DFT results

HfSnGeSiO8 (Imm2) / r²SCAN+D3(BJ)-ATM / m_e* 0.33 m0